PbZrSe3 (Pm-3m) by r2SCAN => formation enthalpy -0.88 eV/atom